Calculated properties

We ran r2SCAN+D3(BJ)-ATM on a neutral gallium-site vacancy in GaPtMo6 (Pm-3) (supercell of 32 atoms) and found that its density of states within about 0.4 eV of the Fermi level is 0.763 states/eV per atom.
We ran DFT (PBEsol) on In substituting for Hg in Ag2HgSnTe4 (I-42m) (1 in 4) and found that its calculated gap between filled and empty levels is 0.000 eV.
When Ni2AgCuBa2F12 (C2) is calculated with DFT-LDA, the largest spin moment on one atom is 1.828 μB.
We ran DFT (PBEsol) on the (110) facet of zircon-type praseodymium chromate(V) (10.2 Å thick film) and found that its density of states within about 0.2 eV of the Fermi level is 1.235 states/eV per atom, its spin polarisation near the Fermi level is 99.99 % and its largest spin moment on one atom is 1.824 μB.
When the (10-10) facet of Al2Rh (P-62m) (6.1 Å thick film) is calculated with HSE06 hybrid DFT, the calculated band gap is 0.00 eV.
When AlPdPt2 (P4/mbm) is calculated with HSEsol, the density of states within about 0.4 eV of the Fermi level is 0.440 states/eV per atom.
We ran GFN1-xTB (tight binding) on Ga5InNP4As (R3) and found that its energy of mixing from In6NP4As and Ga6NP4As in the R3 structure is -83.94 meV/atom.
When CuMg4O5 (I4/m) is calculated with DFT (PBEsol), the density of states within about 0.4 eV of the Fermi level is 0.290 states/eV per atom, the spin polarisation near the Fermi level is -29.61 % and the largest spin moment on one atom is 0.260 μB.
We ran DFT (PBEsol) on the (100) facet of CuLa3 (Pnma) (10.5 Å thick film) and found that its work function is 3.06 eV.
When MgBeHg4S6 (Cm) is calculated with optPBE-vdW, the energy of formation is -0.56 eV per atom.
We ran r2SCAN meta-GGA on Ba2H3I (P-3m1) and found that its calculated band gap is 2.74 eV.
We ran DFT (PBEsol) on IrSc6As2 (P-62m) and found that its energy of formation is -0.93 eV per atom.
We ran r2SCAN meta-GGA on a boron atom occupying a silicon lattice site in reidite (zirconium silicate) (I41/a) (substituted fraction x = 1/10) and found that its net spin moment of the cell is 1 μB and its largest spin moment on one atom is 0.170 μB.
When a neutral cesium-site vacancy in elpasolite BiNaCs2F6 (relative to the pure elements, supercell of 30 atoms) is calculated with SevenNet-0 (machine-learned potential), the defect formation energy is 3.98 eV.
We ran DFT-LDA on a hafnium atom occupying a tantalum lattice site in 1T-tantalum disulfide (substituted fraction x = 1/9) (remark: doubtful: it includes the strain energy of another functional's geometry) and found that its substitution energy is -1.28 eV.
When SnZrHf (Pnma) is calculated with DFT (PBEsol), the density of states within about 0.4 eV of the Fermi level is 0.810 states/eV per atom.
We ran WC on a germanium atom occupying a tellurium lattice site in zinc-blende magnesium telluride (substituted fraction x = 1/16) and found that its net spin moment of the cell is 2 μB and its largest spin moment on one atom is 1.020 μB.
When a tantalum atom occupying an yttrium lattice site in Y2BaS3 (P-3m1) (substituted fraction x = 1/8) is calculated with BEEF-vdW, the density of states within about 0.4 eV of the Fermi level is 0.405 states/eV per atom.
We ran revTPSS on an arsenic atom occupying a tin lattice site in Sn2Pd9Hf (P4/mmm) (substituted fraction x = 1/4) and found that its density of states within about 0.4 eV of the Fermi level is 0.334 states/eV per atom.
We ran r2SCAN meta-GGA on a ruthenium atom occupying a tin lattice site in Ruddlesden-Popper barium orthostannate (substituted fraction x = 1/5) (remark: doubtful) and found that its calculated widest gap near the Fermi level is 0.950 eV.
When the (10-10) surface of CsKNa2Te2 (P-3m1) (9.3 Å film) is calculated with HSE12, the calculated smallest direct gap is 2.190 eV.
When a nanosheet of InAuTe2 (Pccm) (layer count 2) is calculated with PBEsol+D4, the cleavage energy is 0.49 J/m².
When the (100) facet of Cu2Ag7 (C2/m) (17.3 Å thick film) is calculated with DFT-LDA (remark: doubtful: it includes the strain energy of another functional's geometry), the surface energy is 1.53 J/m².
We ran DFT-LDA on the (10-10) facet of In8Co (P-62m) (6.7 Å thick film) and found that its work function is 4.33 eV.